Simulation summary

BaPdAg2In4 (R-3m), Fe substituting for Pd, 1 in 4 / BEEF-vdW (remark: doubtful: it includes the strain energy of another functional's geometry) / substitutional energy 1.6 eV
τ-Co₂₃B₆, Mn_Co (next to 12 Co), substitution level 1/23 / r²SCAN / DOS near EF (about ±0.4 eV) 0.817 states/eV per atom / spin polarization near the Fermi level -56.24 % / total spin moment ms of the cell 36.46 μ_B / highest spin magnetic moment among all atomic sites 3.532 μ_B
trigonal In₂La₃Ge (P3̄m1), (101̄0) face, 4.7 Å thin film / PBEsol / DOS near EF (about ±0.2 eV) 1.205 states/eV per atom
tetragonal FeNb₄P (P4/mcc), Ta_Nb, substitution level 1/16 / r²SCAN / DOS near EF (about ±0.4 eV) 0.875 states/eV per atom
orthorhombic Cu₂Y₃ (Cmmm), (100) face, 8.9 Å thin film / HSE06 (remark: doubtful: it includes the strain energy of another functional's geometry) / surface energy σ 1.1 J m⁻²
Rh2PdSi2 (P4/mbm) / SevenNet-0 (machine-learned potential) / V/N 14 Å^3/atom
orthorhombic Ti₃CN₂ (Cmcm), (110) face, 8.0 Å thin film / PBEsol / DOS near EF (about ±0.2 eV) 0.292 states/eV per atom
Ge (P43212), (100) surface, 14.8 Å film, hydrogen-capped / WC / ionization potential 4.8 eV
monoclinic AlNbO4 (C2/m), Ni substituting for Al, 1 in 6 / r²SCANh / computed E_LUMO − E_HOMO 2.127 eV / total spin moment ms of the cell 1 μ_B / highest spin magnetic moment among all atomic sites 0.949 μ_B
tetragonal Ru₂SrSiP (I4mm), neutral Oᵢ, vs. pure elements, 25 atoms/cell / MACE-MPA-0 (machine-learned potential) / formation energy -3.6 eV
monoclinic CaRb₂Br₄ (C2/m), (100) face, 12.2 Å thin film / r²SCAN+rVV10+SOC (remark: doubtful: it includes the strain energy of another functional's geometry) / surface energy σ 0.2 J m⁻²
rhombohedral La₂Ca₃ (R3̄m), (112̄0) face, 7.5 Å thin film / r²SCAN+SOC / DOS near EF (about ±0.2 eV) 1.306 states/eV per atom